| formula | symmetry | functional | result |
|---|---|---|---|
| ordered Sn0.5Si2Ge1.5C | Imm2, no. 44 | DFT (PBEsol) | density of states within about 0.4 eV of the Fermi level 0.168 states/eV per atom; highest zone-centre vibration of the computed cell 707.2 cm⁻¹; energy of mixing from SnSi4Ge5 and SnSi4C5 in the Imm2 structure 254.8 meV/atom |
| Ta2WN3 | P-62c, no. 190 | DFT (r2SCAN) | density of states within about 0.4 eV of the Fermi level 0.353 states/eV per atom |